Simulation summary

interface model 2 of SiO2 on Si(001), Si dangling bond (backed by three Si, a centre of the Pb family) near the interface, 1.2 Å into the Si from interface 2, total charge 0, reaction: Si-H + HF → Si-F + H2
functional: RPBE
remark: one path at one site in one model; not checked against measurements
forward barrier: 1.45 eV